amorphous InGaZnO4 cooled from the melt at 270 K/ps, O atom (bonded to 1 In, 1 Ga and 2 Zn; 3.09 Å from the defect) at interstitial H (charge -1; as a hydroxyl; nearest metals Ga at 2.3 Å, Ga at 2.3 Å, Zn at 2.4 Å, Zn at 2.5 Å and In at 3.2 Å); r2SCAN (remark: not checked against measurements; a learned potential made the glass; metals trap two of the electrons, and in HSE06 such forms are almost never as stable as charge +1; includes a lasting rearrangement of the glass; without the cell's charged background, about 0.2 eV higher per unit of positive charge; with the core hole its sign may differ); O 1s XPS binding energy shift (initial-state approximation) referenced to the mean of all O sites in the defect-free film 0.18 eV; initial-state oxygen 1s core-electron binding energy minus that of the same atom without the defect -0.68 eV